Within r²SCAN, theta-TaN [P-6m2] (remark: not checked against measurements) is found to have a (ħω_p,a)² of 0.980 eV² and a squared Drude plasma frequency (ħω_p)² along c of 0.603 eV².